Crystal	Symmetry	System	Method	Remark	Mean outward shift of the defect site's first shell of neighbours [Å]	Largest shift of a host atom [Å]
cubic Sn2F3Cl	#198	v_Cl⁰ defect, 24-atom cell	HSE06	-	-0.015	0.087
tetragonal YScSe2	#123	Se_Sc⁰ defect, 32-atom cell	r2SCAN	-	0.228	1.007
rhombohedral CsCO3	#167	v_O⁰ defect, 40-atom cell	PBEsol	-	0.721	0.802
orthorhombic W3Mo2GeSi9	#42	v_W⁰ defect (next to 10 Si), 45-atom cell	r2SCAN	-	-0.041	0.128
monoclinic NiAgS4	#13	S_Ni⁰ defect, 24-atom cell	r2SCAN	-	0.169	0.217
rhombohedral Sc2CdSnO6	#146	Sn_Cd⁰ defect, 40-atom cell	r2SCAN	-	0.073	0.127
orthorhombic KAgO2	#47	v_Ag⁰ defect, 32-atom cell	r2SCAN	-	0.088	0.139
monoclinic InGa2P3	#3	v_Ga⁰ defect (site 3 of 3), 24-atom cell	r2SCAN	-	0.022	0.111
cubic ScIrNiIn	#216	v_Ni⁰ defect, 32-atom cell	r2SCAN	-	-0.055	0.076
monoclinic Mg2Cd5ZnS8	#8	Zn_Cd⁰ defect (site 1 of 5), 32-atom cell	r2SCAN	-	-0.158	0.163
Zn2Cr3GaSe8	R-3m	neutral Se vacancy (next to 3 Cr and 1 Zn), 28-atom cell	r2SCAN	not the ground state	0.301	0.830
monoclinic BiSb2GaTe6	#8	v_Te⁰ defect (site 4 of 6), 30-atom cell	rVV10	-	0.119	0.162